Calculated properties

crystal  symmetry  theory  remark  result
KNaLiAs  R3m  DFT-PBEsol  -  K0 17 GPa
Ti2TaAl5  Pmm2  rev-vdW-DF2  -  volume per atom 16 A^3/atom
Ca2OS  R-3m  PBEsol+D3(BJ)  -  electron effective mass 0.48 m_e
Mg6PdIn2  P-62m  DFT-PBEsol  without LO-TO splitting  highest phonon wavenumber at q = 0 (without LO–TO splitting) 250 cm⁻¹
MnCo  P-6m2  DFT-PBEsol  -  electronic density of states near the Fermi level (within about 0.2 eV) 1.299 states/eV per atom; mean Fermi speed 3.180 10⁵ m/s; modulus of rigidity (Hill average) 160.8 GPa; polycrystalline Young's modulus (Hill) 410.7 GPa; C11 510.7 GPa; C12 234.2 GPa
Mg6ZnS2Se5  R3m  DFT (r2SCAN)  -  softest optical mode frequency at q = 0 (negative if unstable) 27.78 cm⁻¹
K5Li3O4  P-43m  DFT-PBEsol  -  formation energy per atom -1.1 eV/atom
VNi  P4/mmm  TM  -  formation energy per atom -0.2 eV/atom